{"compound": "diamond cubic Si", "space_group": "Fd-3m", "system": "N on Si's site next to Te on Si's site, charge +1, C3v symmetry, local vibrational mode: the only one, 2-fold degenerate", "method": "r²SCAN", "share of the mode's kinetic energy (on the defect's N)": 0.79, "share of the mode's kinetic energy (on a Si 1.83 Å from the defect's N, the higher in share of 2 such)": 0.07, "share of the mode's kinetic energy (on a Si 1.83 Å from the defect's N, the lower in share of 2 such)": 0.07, "share of the mode's kinetic energy (on a Si 1.84 Å from the defect's N)": 0.07}
{"compound": "4H-SiC", "space_group": "No. 186", "system": "P replacing Si adjacent to interstitial C, 4H polytype, charge 0, Cs symmetry, local vibrational mode: the 4th highest of 4, mostly of atoms other than the defect's C and P, in a phonon gap", "method": "r²SCAN", "share of the mode's kinetic energy (on a C 1.83 Å from the defect's P)": 0.27, "share of the mode's kinetic energy (on a nearby C)": 0.24, "share of the mode's kinetic energy (on the defect's P)": 0.06, "share of the mode's kinetic energy (on a C 1.40 Å from the defect's C)": 0.03, "share of the mode's kinetic energy (on the defect's C)": 0.03, "share of the mode's kinetic energy (on a Si 1.99 Å from the defect's C)": 0.03}